Calculated properties

We ran r²SCAN+rVV10 on acetylacetone (enol) adsorbed on clean W(110) (1.13 nm² surface unit cell) and found that its shortest adsorbate–surface O–W distance (O of the adsorbate, W of the surface) is 2.01 Å, its shortest adsorbate–surface C–W distance (C of the adsorbate, W of the surface) is 2.20 Å, its maximum C-O bond elongation upon adsorption is 11 % and its total Bader charge of the adsorbed molecule is -1.36 e.